Calculated properties

| Crystal | Symmetry | System | Method | Remark | Result |
|---|---|---|---|---|---|
| BiSbSeTe2 | - | Ge substituting for Sb in a sheet, 1 in 7 | HSE12s | doubtful | net spin magnetic moment per cell 1 μ_B |
| ordered Ta₀.₂₅Nb₀.₇₅P | Cm | W_Ta (site 2 of 2), 1 in 4 | SCAN+rVV10 | - | electronic DOS in a window of about ±0.4 eV centered on the Fermi energy 0.258 states/eV per atom |
| SrS₃ | - | (100)-oriented film, about 13 Å thick, with Te for the outermost S | DFT-PBEsol | - | E_vac − E_CBM 3.98 eV |
| pyrite-type MgTe₂ | - | (110) surface plane, 9.9 Å film | revTPSS | doubtful: it includes the strain energy of another functional's geometry | specific surface energy 0.47 J/m2 |
| Pd₂Te₃ | P3̄m1 | V_Pd× (7-fold site), 30-atom cell, Te-rich | DFT-PBEsol | - | energy of formation 0.23 eV |
| Ra2AsI | R-3m | (11-20) surface, 4.9 Å film | DFT-HSE06 | - | calculated min. direct gap 1.529 eV |
| La₂Pd₂Ge | - | (100)-oriented film, about 11 Å thick (on the ordered crystal's own axes) | SOGGA | - | work function 2.72 eV |
| ordered Mg₀.₅Zn₀.₅S | I4̄2d | (110) surface plane, 9.8 Å film | PBEsol+D3(BJ) | - | E_vac − E_CBM 3.39 eV |
| ZrV₃Ni₈Ga₄ | Pm3̄m | - | DFT-PBEsol | - | heat of formation -0.38 eV per atom |
| Hg₂Zn₃S₄Se | Cm | (010) surface plane, 3.9 Å film | PET-MAD-S 1.6+D3(BJ) (machine-learned potential) | - | specific surface energy 0.43 J/m2 |
| BeZn₄S₅ | I4̄m2 | (100) surface plane, 3.7 Å film | sX-LDA | - | ionization potential (IP) 6.83 eV |
| BaNi₂Ge | P6₃/mmc | - | DFT-r2SCAN | - | calculated VBM–CBM gap 0.00 eV |